Computed values

At the DFT-r2SCAN level, vanadium diffusion by exchange with a vacancy in rhenium (P6_3/mmc) (replacing rhenium, with a rhenium-site vacancy as its partner) (remark: this method missed its lab check on differences between solutes) shows an intrinsic diffusion activation energy (equilibrium vacancies) of 4.58 eV and an activation energy for diffusion with a frozen-in vacancy concentration of 1.32 eV.

At the rev-vdW-DF2 level, the transition state for diffusion of O into the TiN(100) surface (the most weakly bound atom of an adsorbed layer of 5.6 O atoms/nm² (4 per cell), with the others left on the surface, between its most stable site up to 2.15 Å deep and that 2.15 to 4.3 Å deep) (remark: the saddle leads to a state with a displaced host atom) shows a Δz of O from the topmost clean-surface atoms (positive outward) of -0.60 Å, a shortest O–Ti distance of 1.83 Å, a distance between O and its nearest O neighbour in the adsorbed layer of 3.16 Å and a Bader charge on O of -1.12 e.

According to HSE06 ΔSCF on r2SCAN geometries, an O atom (of a hydroxyl; neighbours In at 2.23 Å (which has 6 O), In at 2.38 Å (5 O), In at 2.59 Å (5 O); H at 0.986 Å; 0.99 Å from the defect) at interstitial H (charge -1; as a hydroxyl; nearest metals In at 2.5 Å, In at 2.6 Å, In at 2.8 Å, In at 2.9 Å and In at 3.0 Å) in In2O3 in the amorphous phase (remark: a learned potential made the glass; it may ionize in a larger cell; metals trap two of the electrons, and in HSE06 such forms are almost never as stable as charge +1; includes a lasting rearrangement of the glass; without the cell's charged background, about 0.2 eV higher per unit of positive charge) has a ΔEB(O 1s) with respect to the pristine-film O average of 0.70 eV.

At the RPBE on r2SCAN geometries level, Ir migration by the interstitial mechanism in WN (Pm-3m) (remark: not checked against measurements) shows a migration barrier in all three dimensions of 4.91 eV, a solution energy at the highest saddle point, relative to bulk Ir of 7.95 eV, an energy of the true interstitial relative to the lowest-energy configuration, in which it occupies a host site of 0.49 eV and a migration barrier for purely interstitial diffusion, without occupying a host lattice site of 5.19 eV.

According to RPBE//r2SCAN+rVV10, the etch step CH2F2(g) → CH2F (on 1 O and 1 Sn) + F (on 1 Sn) (CH2F2 breaking its C-F bond) on pristine rutile SnO2(110) (1.29 nm² supercell) (remark: not checked against measurements; sensitive to the slab's thickness) has a ΔE‡ relative to the adsorbed reactants of 1.08 eV, a saddle-point energy relative to the separated-reactant asymptote of 1.06 eV and a reverse activation barrier of 2.26 eV.

According to r2SCAN+rVV10 on r2SCAN geometries, an additional Sc atom dissolved in a-SiC:H (42% H) (charge state q = +1, arithmetic mean over cells) (remark: not checked against measurements; the glass is a bond-switching model; a lower path may be missing) has a migration barrier over 10 Å from the lowest-energy site of 3.11 eV.

At the r2SCAN+rVV10 level, a bilayer of H-MoSeTe (Te-Mo-Se from the bottom) on H-MoSeTe (Se-Mo-Te from the bottom) sliding from AbA BcB to AbA CaC stacking (stacking written from the bottom layer up, anion sites capitalized) (remark: not checked against measurements) shows a FK-model line energy of a shear stacking boundary of 0.795 eV/nm, a formation energy of a tensile domain wall within the FK model of 1.272 eV/nm and a tensile domain-wall width w from the Frenkel-Kontorova (FK) model of 6.67 nm.

According to HSE06 on r2SCAN geometries, an O atom (bonded to 2 In and 1 Zn at 1.89 to 2.09 Å) in a-In-Zn-O (cation ratio In:Zn = 1:2) (quenched structure 5, no defects) (remark: such values missed their lab check; a learned potential made the glass) has an oxygen-17 quadrupolar coupling C_Q of 4.88 MHz.

According to HSE06-D3(BJ)//r2SCAN+rVV10, the etch step CH3Cl(g) → CH3 (on 1 Sb) + Cl (on 1 Ga) (CH3Cl breaking its C-Cl bond) on clean GaSb(110) surface (1.58 nm² supercell) (remark: its k-points omit Γ, so the gap may be too wide) has a theoretical initial thin-slab band gap including surface states of 1.67 eV, an energy of the highest occupied state of the initial slab, referenced to vacuum of -5.24 eV, a vacuum-aligned LUMO level of the starting slab of -3.57 eV, a theoretical energy gap Eg of the thin slab with its surface states at the transition state of 1.63 eV and a theoretical post-reaction thin-slab bandgap (products adsorbed, surface states included) of 1.59 eV.

According to HSE06 on r2SCAN geometries, an In atom (bonded to 6 O; 3.97 Å from the defect) at an O vacancy with one H 2.3 Å away (charge -1; as H on metal; the missing O was bonded to 1 In, 1 Ga and 1 Zn; the metals nearest to the vacant site are Ga at 1.6 Å, In at 1.8 Å, Zn at 2.6 Å, Zn at 2.9 Å and Ga at 3.4 Å) in amorphous 2:1:1 indium-gallium-zinc oxide (remark: such values missed their lab check, which had only other elements; a learned potential made the glass; metals trap two of the electrons, and in HSE06 such forms are almost never as stable as charge +1) has a ¹¹⁵In quadrupole coupling C_Q (eQV_zz/h) of 265 MHz.

At the DD-r2SCAN level, Va(O)–Na(Zn) in wurtzite zinc oxide (spin magnetic moments of 1 and 0 μB in charge states 0 and -1, respectively) (remark: one charge is never the lowest (negative U); such barriers missed their lab check, and real ones can be far lower) shows a classical thermal barrier for electron capture from the 1D configuration-coordinate model, starting charge state 0 of 0.02 eV, a Marcus barrier for electron capture in charge state 0 of 0.02 eV and an Eb (Marcus), hole capture, q = -1 of 0.42 eV.

At the HSE06 on r2SCAN geometries level, a Zn atom (bonded to 4 O at 1.85 to 2.11 Å) in amorphous 1:3:6 indium-gallium-zinc oxide (quenched structure 6, no defects) (remark: such values missed their lab check; a learned potential made the glass; the sign means little, as η is near 1) shows a ⁶⁷Zn quadrupole coupling constant (C_Q) of -28.5 MHz.

According to r2SCAN+rVV10, CoCp(CO)2 adsorbed on bare monoclinic HfO2(001) (coverage 0.95 per nm², intact) (remark: the surface is metastable, as it has a lower form; a bond of the surface opens) has a shortest bond from adsorbate Co to surface Hf of 2.91 Å, a shortest bond from adsorbate O to surface Hf of 2.06 Å, a shortest bond from adsorbate C to surface O of 1.34 Å, a largest adsorption-induced change in C-O bond length of 0.164 Å, a largest adsorption-induced change in Co-C bond length of 0.132 Å and a maximum adsorption-induced C–C bond length change of -0.023 Å.

At the CCSD(T)//ωB97X-D3(BJ) level, the gas-phase abstraction PtF6 + SiCl3 → PtF5 + SiCl3F (remark: the same calculation in ωB97M-V missed its lab check on transition metals' reaction enthalpies; strong spin-orbit coupling is left out) shows an enthalpy change from reactants to products at 298 K of -470.5 kJ/mol.

According to r2SCAN-D4//ωB97X-D3(BJ) (ωB97X-V for some structures), the gas-phase reaction MoO2Br2 + Si(OH)3(Si(OH)3) → MoO2(Si(OH)3)Br + SiBr(OH)3 (second reactant: a molecular model of an oxygen vacancy, which is an Si-Si bond; surface modeled: silica) (remark: not checked against measurements; another of the model's groups binds in the highest saddle, which may lie too low; a far lower saddle may exist) has a 298 K activation enthalpy for the singlet channel measured from the separated-reactant asymptote of 81.0 kJ/mol.

According to DFT-r2SCAN, Va(C)–Be(C) in cubic diamond (carbon) (spin magnetic moments of 2 and 1 μB in charge states -2 and -3, respectively) (remark: an unsure charge correction; such energies were too low in their lab check) has a vertical absorption energy for exciting an electron from the defect at charge -3 to the conduction band of 0.13 eV and a vertical emission energy for radiative capture of a hole by the defect in charge state -3 of 4.23 eV.

According to DFT-r2SCAN, decohesion at a (001) layer of tin atoms substituting for silicon in molybdenum disilicide (I4/mmm) (C11b-type structure, Sn coverage 2.44 nm⁻² (1 per 4 in-plane primitive cells), neutral supercell, cut across a 1.33 Å interplanar gap, both faces Si-terminated) has an energy per unit area to pull the two half-crystals rigidly apart by 0.25 Å of 0.343 J/m², an energy per unit area to pull the two half-crystals rigidly apart by 0.45 Å of 0.890 J/m², an energy per unit area to pull the two half-crystals rigidly apart by 0.6 Å of 1.349 J/m², an energy per unit area to pull the two half-crystals rigidly apart by 0.65 Å of 1.503 J/m², an energy per unit area to pull the two half-crystals rigidly apart by 0.9 Å of 2.245 J/m² and an energy per unit area to pull the two half-crystals rigidly apart by 1.4 Å of 3.356 J/m².

According to PBE0-D3(BJ)//ωB97X-D3(BJ), the gas-phase dissociative ionization e⁻ + SbCl3(thf) → SbCl3 + THF⁺ + 2 e⁻ (thf: tetrahydrofuran) (remark: not checked against measurements) has a thermodynamic threshold (T = 0 K) of 9.50 eV.

At the r2SCAN+rVV10 level, the ligand transfer F* + SiCl(CH3)3 → Cl* + SiF(CH3)3, which hands Cl to a top Li atom (originally bonded to 5 F) on (100) surface of LiF (surface unit cell of 1.18 nm²) (remark: not checked against measurements) shows a binding energy of the reactant on the surface before reaction (negative if bound) of -0.36 eV, an E(adsorbed products) − E(separated reactants) of 0.45 eV and a net reaction energy including product desorption, relative to the separated reactants, for the lowest-energy surface form found of -0.10 eV.

According to G0W0@ωB97X-D3(BJ)//ωB97X-D3(BJ), gaseous AlCpH (name: (cyclopentadienyl)hydridoaluminium) (remark: not checked against measurements) has an ionization energy of occupied level 7, counted from the highest, degenerate levels grouped of 14.2 eV, an ionization energy of occupied level 8, counted from the highest, degenerate levels grouped of 14.8 eV, an ionization energy of occupied level 9, counted from the highest, degenerate levels grouped of 18.0 eV, an ionization energy of occupied level 10, counted from the highest, degenerate levels grouped of 18.4 eV, an ionization energy of occupied level 11, counted from the highest, degenerate levels grouped of 23.0 eV and an ionization energy of occupied level 12, counted from the highest, degenerate levels grouped of 27.6 eV.

According to HSE06 on r2SCAN geometries, a Ga atom (bonded to 5 O at 1.82 to 2.28 Å) in Ga2O3 in the amorphous phase (quenched structure 6, no defects) (remark: such values missed their lab check; a learned potential made the glass) has a ⁷¹Ga quadrupolar coupling constant C_Q of 19.8 MHz.

At the ωB97M-V/SMD//B3LYP-D4 level, the aqueous oxidation of the Si-Si bond of SiH(OH)2-SiH3 (a cluster model of silicon) by peracetic acid with HF (3 further explicit waters, etchant at 1 mol/L, its parts already together, multistep oxidation) (remark: this method missed its lab check) shows a maximum Gibbs energy rise from the reactants or any minimum to a later transition state at 25 °C of 69.9 kJ/mol and a base-10 logarithm of the per-bond Eyring rate in s⁻¹ at 25 °C and a pre-associated etchant concentration of 1 mol L⁻¹ of 0.5.

According to r2SCAN+rVV10, the etch step (*Ge)(*Si)Ge(OH)2 + H2O(g) → (*Ge)Ge(OH)3 + *SiH (H2O breaking the Ge-Si back bond; once the site has reacted with 1 H2O) on (2×1) Si0.5Ge0.5(100) with one hydrogen atom chemisorbed on each atom of the surface dimers (at the Ge coordinated before reaction to two O (1.79, 1.80 Å), one Si (2.40 Å) and one Ge (2.44 Å), the 2.40 Å bond breaking, 1.22 nm² cell) (remark: one random arrangement of the alloy; so low a frequency is only rough) has a lower bound on the magnitude of the TS imaginary frequency of 44 cm⁻¹.

According to LAK ΔSCF on r2SCAN geometries, an O atom (neighbours Ga at 2.09 Å (which has 5 O), In at 2.15 Å (5 O), In at 2.18 Å (6 O), In at 2.23 Å (6 O); 2.95 Å from the defect) at interstitial H (charge -1; as H on metal; nearest metals In at 1.9 Å, In at 2.0 Å, Ga at 3.2 Å, Ga at 3.2 Å and In at 3.5 Å) in a-In-Ga-O (cation ratio In:Ga = 1:2) (remark: not checked against measurements; a learned potential made the glass; usually not the lowest form at this charge; includes a lasting rearrangement of the glass; without the cell's charged background, about 0.2 eV higher per unit of positive charge) has a ΔEB(O 1s) with respect to the pristine-film O average of 0.02 eV.